DFT results

compound, symmetry, functional, result
Mg2CuSe3, "P6_3/mcm, No. 193", HSE06, calculated bandgap 0.0 eV
Pt5Rh4Fe, "Pmmm, No. 47", r2SCAN, volume magnetization μ_0M 0.56 T; spin polarization at the Fermi level 10 %